Crystal & Symmetry & System & Functional & Remark & WF [eV] \\
\hline
Nb4SbSe8 & F-43m & (001) surface, 15.8 Å film & r²SCAN+D3(BJ) & - & 4.84 \\
cubic Rh₃Ga & Pm-3m, no. 221 & (311) face, 11.4 Å thick film & r²SCAN+SOC & - & 4.80 \\
monoclinic NbSn₂PtS₈ & P2/m, no. 10 & two-dimensional crystal, 2 layers thick & r²SCAN+D3(BJ) & doubtful & 5.67 \\
tetragonal PtAuCuIn & I-4m2, no. 119 & (100) face, 8.0 Å thick film & DFT-r2SCAN & - & 4.42 \\
rhombohedral SrIrCuZn & R3m, no. 160 & (11-20) face, 8.6 Å thick film & optB88-vdW & - & 3.80 \\
tetragonal VCr₈ & I4/mmm, no. 139 & (100) face, 12.7 Å thick film & r²SCAN+rVV10 & doubtful: a missing or small moment may come from starting with too little spin, or none & 4.43 \\
hexagonal LaAuSn & P6₃mc, no. 186 & (11-20) face, 9.5 Å thick film & HSE03 & - & 3.45 \\
cubic Mg₂NiCu & Fm-3m, no. 225 & (110) face, 8.7 Å thick film & optPBE-vdW & - & 3.97 \\
MgZr4Rh5 & P4/mmm & (110) surface, 9.2 Å film & DFT-r2SCAN & - & 3.99 \\
orthorhombic Co₄Ni₃ & Immm, no. 71 & (100) face, 4.9 Å thick film & DFT-PBEsol & - & 4.58 \\
NiAuIn₂ & - & thin (11-20)-oriented layer, ca. 8 Å thick, outermost indium exchanged for aluminum & MGGAC & - & 4.51 \\
orthorhombic Cs₂NiPo₂ & Immm, no. 71 & (010) face, 4.2 Å thick film & DFT-PBEsol & - & 3.35 \\
LaZnGa3 & P21/m & (001) surface, 11.4 Å film & HISS & - & 4.59 \\
tetragonal NiCu₄ & I4/mmm, no. 139 & (101) face, 7.4 Å thick film & DFT-PBEsol & - & 4.70 \\
tetragonal ZrCd & P4/nmm, no. 129 & (110) face, 8.7 Å thick film & DFT-HSE06 & - & 3.62 \\
CaNi2 & P63/mmc & (10-10) surface, 8.6 Å film & DFT-HSE06 & - & 2.80 \\
orthorhombic Ti₃Pt₂PdZn₂Al & Amm2, no. 38 & (010) face, 19.3 Å thick film & DFT (LDA) & - & 4.10 \\
cubic HfRhCuZn & F-43m, no. 216 & (110) face, 10.9 Å thick film & SOGGA & - & 4.23 \\
orthorhombic Cd₂SSe & Pmmn, no. 59 & (010) face, 11.0 Å thick film & DFT-PBEsol & - & 5.06 \\
orthorhombic AgCu₅ & Cmmm, no. 65 & (100) face, 10.9 Å thick film & BEEF-vdW & - & 4.65 \\
monoclinic ZrTa₅Ru₆ & P2/m, no. 10 & (001) face, 13.6 Å thick film & DFT-r2SCAN & - & 4.65 \\
monoclinic Ru₂Si & C2/m, no. 12 & (001) face, 10.8 Å thick film & DFT-PBEsol & - & 4.76 \\
Fe₇Ni₂ & - & thin (0001)-oriented layer, approximately 7 Å thick, {111} in cubic notation, with manganese replacing the outermost iron & HISS & - & 3.31 \\
hexagonal AlB₂ & P6/mmm, no. 191 & (11-20) face, 6.0 Å thick film & DFT-r2SCAN & - & 4.93 \\